orthorhombic Ba2Pt2In [Immm] by r²SCAN → plasma energy ħω_p 3.54 eV, RMS Fermi velocity 4.78 ×10⁵ m/s, electrical resistivity times electron MFP 21.2 ×10⁻¹⁶ Ω m², lowest free-carrier plasma energy 2.01 eV, highest plasma frequency ω_p in any direction 4.49 eV, resistivity scaling figure of merit ρλ for the best axis 14.5 ×10⁻¹⁶ Ω m²